DFT results

RhF4 adsorbed on Rh(111) by rev-vdW-DF2 (remark: this method missed its lab check) => adsorption energy ΔE_ads (exothermic negative) -3.95 eV, formation energy w.r.t. Rh(s) + HF(g) + H2(g) 1.09 eV